At the MACE-MPA-0 (machine-learned potential) level, Zn4S3Te (space group P3m1, #156) shows a volume per atom of 22.3 A^3/atom.
At the GGA-PBE level, Pb3ZrTi2O9 (space group P4mm, #99) shows a volume per atom of 14.4 A^3/atom.